Computed values

Q: What does r2SCAN+U+rVV10 give for CuGa3O5 (space group C2/m)?
A: The theoretical density is 6.04 g/cm^3 and the energy above the lowest-energy combination of other phases is 36 meV per atom.

Task: estimate the r²SCAN result for NiIrGe₂ (space group Pmn2₁).
Answer: theoretical density 11.27 g/cm^3, energy above the lowest-energy combination of other phases -20 meV per atom, E_coh per atom 5.22 eV/atom and electronic density of states at the Fermi level N(EF) 0.16 per eV per atom

Q: What does r²SCAN give for LiBe₂BO₄ (space group I-4)?
A: The theoretical density is 3.00 g/cm^3, the energy above the lowest-energy combination of other phases is 90 meV per atom and the E_coh per atom is 6.02 eV/atom.

Q: What does r2SCAN+rVV10 give for NbGa2Al (space group I-4m2)?
A: The theoretical density is 6.93 g/cm^3, the energy above the lowest-energy combination of other phases is -15 meV per atom, the E_coh per atom is 4.58 eV/atom and the electronic density of states at the Fermi level N(EF) is 0.12 per eV per atom.

Task: estimate the r²SCAN result for LiNb₈O₉ (space group Pmmm).
Answer: theoretical density 6.72 g/cm^3, E_coh per atom 6.57 eV/atom and electronic density of states at the Fermi level N(EF) 0.266 per eV per atom

Task: estimate the r²SCAN result for Ba₆PbGe₁₄Si₉O₅₄ (space group Pm).
Answer: theoretical density 4.55 g/cm^3, energy above the lowest-energy combination of other phases 27 meV per atom and E_coh per atom 5.54 eV/atom

Q: What does r²SCAN give for NaLi7V8B18F2 (space group P3m1)?
A: The theoretical density is 3.33 g/cm^3, the energy above the lowest-energy combination of other phases is 31 meV per atom, the E_coh per atom is 5.39 eV/atom and the electronic density of states at the Fermi level N(EF) is 0.33 per eV per atom.

Task: estimate the r2SCAN+rVV10 result for Y₂Ge₂SCl (space group P4/nmm).
Answer: theoretical density 5.22 g/cm^3, energy above the lowest-energy combination of other phases 54 meV per atom, E_coh per atom 5.13 eV/atom and electronic density of states at the Fermi level N(EF) 0.13 per eV per atom